DFT results

crystal; space group; case; theory; density of states within about 0.2 eV of the Fermi level [states/eV per atom]
Zr5CN4; R-3m; -; RPBE; 0.324
Al3In3LuMg; P-4m2; same cell size and shape as MgLuIn3Ga3; DFT-PBE; 0.425